Calculated properties

1. amorphous InGaZnO4 cooled from the melt at 270 K/ps, O atom (bonded to 3 In and 1 Zn; 3.47 Å from the defect) at an O vacancy holding one H (charge -1; as H on metal; the missing O was bonded to 2 In and 2 Zn; nearest metals Zn at 1.8 Å, In at 2.1 Å, Zn at 2.1 Å, In at 2.4 Å and Ga at 3.3 Å): DFT-r2SCAN (remark: not checked against measurements; a learned potential made the glass; it may ionize in a larger cell; metals trap two of the electrons, and in HSE06 such forms are almost never as stable as charge +1; without the cell's charged background, about 0.2 eV higher per unit of positive charge; with the core hole its sign may differ) initial-state O 1s binding-energy shift (relative to its element's mean in the defect-free film) 0.43 eV, initial-state O 1s binding-energy shift (relative to the same atom without the defect) -0.22 eV